First-principles data

* Mg6HfO8 (space group Fm-3m): DFT (r2SCAN) average volume per atom 10.5 A^3/atom
* ordered Cs$_{0.5}$Rb$_{0.5}$CdP (space group P4mm, No. 99): r2SCAN+D4+SOC m$_{e}$* 0.27 m0
* L21 Co$_{2}$FeGe, +0.8% uniaxial strain along [111]: hybrid DFT (HSE06) computed energy band gap 0.00 eV
* Zr3Ti3Ge2Sb (space group P-62m): hybrid DFT (HSE06) average volume per atom 18.7 A^3/atom
* Al$_{2}$N$_{4}$SnZn (space group Pm, No. 6): hybrid DFT (HSE06) frequency of the lowest Γ-point optical mode (negative values denote imaginary frequencies) 119.2 1/cm
* Al$_{4}$MgSr (space group P6/mmm, No. 191): PET-MAD-S 1.6 (machine-learned potential) (remark: without LO-TO splitting) ω$_{max}$(Γ) 316 1/cm
* AgB$_{2}$CuS$_{4}$ (space group I-4, No. 82): DFT (LDA) frequency of the lowest Γ-point optical mode (negative values denote imaginary frequencies) 69.83 1/cm
* AuNiSn (space group P4/nmm, No. 129): DFT (LDA) (remark: doubtful: it includes the strain energy of another functional's geometry) heat of formation -0.08 eV per atom
* Mo4SnPb3O16 (space group R3): PET-OMAD-S (machine-learned potential) polycrystalline shear wave velocity 1.599 km/s, elastic Debye temperature θ$_{D}$ 208.2 K
* MgNi$_{2}$P$_{2}$ (space group I4/mmm, No. 139): SCAN (remark: doubtful: it includes the strain energy of another functional's geometry) heat of formation -0.58 eV per atom
* SnGe3C2 (space group P3m1), +0.8% biaxial strain in the (0001) plane: PET-OMAD-S (machine-learned potential) average volume per atom 16.9 A^3/atom
* GaAl4As3Sb2 (space group R3m): PET-OMat-S (machine-learned potential) elastic stiffness constant C$_{44}$ 29.80 GPa, Poisson's ratio (Voigt–Reuss–Hill average) 0.255, hardness (Vickers, empirical estimate) 5.072 GPa, polycrystalline longitudinal elastic wave velocity v$_{l}$ 4.982 km/s, polycrystalline shear wave velocity 2.858 km/s, elastic Debye temperature θ$_{D}$ 318.7 K
* Ga2AlP3 (space group P3m1), +1% biaxial strain in the (0001) plane: PBEsol on HSE06 bands + spin-orbit coupling μ$_{n}$ (directional avg., T = 300 K) 291.4 cm2/V·s, average in-plane electron mobility at 300 K (strain plane) 323.3 cm2/V·s, cross-plane electron mobility (normal to the strained plane, 300 K) 227.7 cm2/V·s, isotropically averaged hole mobility (T = 300 K) 269.9 cm2/V·s, in-plane averaged hole mobility μ$_{h}$ (strained plane, T = 300 K) 116.0 cm2/V·s, hole drift mobility perpendicular to the plane of strain (T = 300 K) 577.7 cm2/V·s
* BiNbO$_{6}$Pb$_{2}$ (space group P4/mmm, No. 123): MACE-MPA-0 (machine-learned potential) average volume per atom 15.7 A^3/atom
* NbSe$_{4}$Zr (space group I-4m2, No. 119), -1.5% uniaxial strain along [001]: DFT (r2SCAN) (remark: doubtful) c-axis unscreened plasma energy 1.788 eV
* Ga7AlN5As3 (space group P3m1): SevenNet-0 (machine-learned potential) B$_{0}$ 68 GPa